compound	symmetry	functional	magnetization M [Bohr magnetons per atom]
YCoC<sub>2</sub>	Amm2, No. 38	DFT (r2SCAN)	0.0
TlRe<sub>3</sub>Se<sub>4</sub>Cl<sub>2</sub>	P-1, No. 2	r²SCAN+rVV10	0.0
beta-LaSc3(BO3)4	R32	DFT (r2SCAN)	0.0
MgIr<sub>2</sub>Ga	Fm-3m, No. 225	DFT (r2SCAN)	0.0
RbY(TeO<sub>3</sub>)<sub>2</sub>	P2<sub>1</sub>/c, No. 14	DFT (r2SCAN)	0.0
Li2VO2N	C2/c	r²SCAN+rVV10	0.0
Ti(SCN)<sub>2</sub>Cl<sub>2</sub>	P2/c, No. 13	r²SCAN+D4	0.0
Tl<sub>2</sub>Ba<sub>2</sub>O<sub>3</sub>	I2<sub>1</sub>3, No. 199	DFT (r2SCAN)	0.0